At the HSE12s level, PbSiSn2 in P-6m2 shows a density of states within about 0.2 eV of the Fermi level of 0.148 states/eV per atom. According to r²SCAN+D3(BJ)-ATM+SOC, Ti4IrAg in P4/mmm has a density of states within about 0.2 eV of the Fermi level of 0.486 states/eV per atom.